When C4 Fe1 La3 (C2/m, No. 12) is calculated with r2SCAN, the density of electronic states at ε$_F$ is 0.36 per eV per atom.

We ran r2SCAN on Ag1 La3 Y4 (P4/mmm, No. 123) and found that its density of electronic states at ε$_F$ is 0.75 per eV per atom.

We ran r2SCAN on As1 Pt4 Sb3 Sr2 (P$\bar{4}$m2, No. 115) and found that its density of electronic states at ε$_F$ is 0.47 per eV per atom.

We ran r2SCAN on Cr1 Ir2 Rh6 (C2/m, No. 12) and found that its density of electronic states at ε$_F$ is 1.07 per eV per atom.

When Hf1 P4 Sc2 Zr1 (P2/m, No. 10) is calculated with r2SCAN, the density of electronic states at ε$_F$ is 0.37 per eV per atom.

We ran r2SCAN on Ga3 Mg4 (P6$_3$/m, No. 176) and found that its density of electronic states at ε$_F$ is 0.37 per eV per atom.

We ran r2SCAN on Ag1 Al3 Ca4 (Pmm2, No. 25) and found that its density of electronic states at ε$_F$ is 0.60 per eV per atom.

We ran r2SCAN on Ca16 Mg12 Pd1 (Cm, No. 8) and found that its density of electronic states at ε$_F$ is 0.74 per eV per atom.